ordered Y2AgGa0.5Al0.5(11-20) slab (#166), Y4Ag2GaAl-terminated, with Y4Ag2GaAl beneath / r2SCAN meta-GGA / outer atoms move out from slab middle (Ga) -0.01 Å / outer atoms move out from slab middle (Y) 0.02 Å / outer atoms move out from slab middle (Ag) -0.26 Å / outer atoms move out from slab middle (Al) 0.09 Å